Computed values

compound	symmetry	case	method	remark	result	measured
NbAs (niobium monoarsenide)	#109	+2% biaxial strain in the (001) plane, other dimensions held	WC	-	strain-induced change in total energy 17.72 meV per atom; average in-plane stress (σxx + σyy)/2 (tensile > 0) 8.000 GPa	-
GeSi9	#160	+3% biaxial strain in the (0001) plane	SevenNet-0 (machine-learned potential)	-	cell volume per atom 21.5 A^3/atom	-
VMo2S6	-	atomically thin sheet, on the lattice of VSn2S6	DFT (PBE)	-	density of electronic states g(E) within roughly 0.2 eV on either side of the Fermi level 0.600 states/eV per atom; spin polarization around the Fermi energy 34.31 %; largest on-site spin moment 1.200 μ_B	-
Sn2Si	#74	+1% uniaxial strain along [010], other dimensions held	r2SCAN meta-GGA	-	mean distance to the closest neighbouring atom 2.643 angstrom; smallest first-neighbour distance of tin 2.647 angstrom; distance from tin to the furthest atom in its first coordination sphere 2.792 angstrom	-
InBP2	#160	+2.4% biaxial strain in the (0001) plane	DFT (PBEsol)	-	cell volume per atom 18.5 A^3/atom	-
WVSn2S8	#12	+1.5% uniaxial strain along [010]	r2SCAN meta-GGA	-	density of electronic states g(E) within roughly 0.4 eV on either side of the Fermi level 0.482 states/eV per atom; strain-induced change in total energy 0.647 meV per atom; σ_uniaxial (tensile > 0) 0.637 GPa	-
GaN (gallium mononitride)	#187	-	rVV10	-	density ρ 4.866 g/cm3; mean distance to the closest neighbouring atom 1.871 angstrom; a-axis lattice constant 3.241 angstrom; c-axis lattice parameter 6.284 angstrom; mean distance d_avg of the 3 nearest atoms from the Ga site 1.871 angstrom	GaN (zincblende, wurtzite): density 6.1 g/cm³ (300 K)
TaNbO5	P2/m	+2.25% biaxial strain in the (001) plane	MACE-MPA-0 (machine-learned potential)	doubtful: it relaxed to a cell whose proportions differ from the given one's by over 8%	cell volume per atom 18.1 A^3/atom	-